First-principles data

free-standing (001) slab of monoclinic (P21/c) ZrO2 with 8 cation layers, H2O uptake: 2 per 27 Å² per face
functional: r2SCAN+rVV10
remark: not checked against measurements
energy relative to the bulk monoclinic (P21/c) phase and free H2O at 0 K: -10.9 meV per cation

a free-standing (001) film of 2 cation layers cut from monoclinic (P21/c) HfO2, with 2 H2O taken up on each face per 26 Å² cell
functional: LDA on r2SCAN+rVV10 geometries
remark: not checked against measurements
energy relative to the bulk monoclinic (P21/c) phase and free H2O at 0 K: -334.8 meV per cation

free-standing (010) slab of monoclinic (P21/c) Hf0.5Zr0.5O2 with 6 cation layers, Hf/Zr alternating plane by plane, after adsorption of 3 H2O per side per 27 Å² cell
functional: PBEsol on r2SCAN+rVV10 geometries
remark: not checked against measurements
energy relative to the bulk monoclinic (P21/c) phase and free H2O at 0 K: -171.7 meV per cation